Computed values

Crystal	Symmetry	Functional	Net magnetic moment [μB/atom]
RbKVSb	Pbcm	PBE	0.00